DFT results

diamond cubic silicon (space group Fd-3m), substitutional Al next to a Fe interstitial defect, charge 0, spin 3/2, about Cs symmetry, nucleus: Si with 3 Si at 2.35 to 2.36 Å, 1 Al at 2.49 Å and 1 Fe at 2.68 Å, 2.68 Å from the atom with the most spin; HSE06 (remark: the isotropic part lacks core polarization); A_iso(²⁹Si): -10.1 MHz; A_dip(²⁹Si) (A∥ = A_iso + 2A_dip): -1.71 MHz